compound	functional	N-H distance in the transition state (breaking bond) [Å]	magnitude of the transition state's imaginary frequency (rigid slab) [cm-1]	net Bader charge on the adsorbate in the transition state [e]	zero-point correction to the forward barrier [eV]
the reaction Ta(CH3O)4(NH3)* → Ta(CH3O)4(NH2)* + H* on N-terminated ε-TaN(10-11)	rev-vdW-DF2	1.69	142	-0.25	-0.16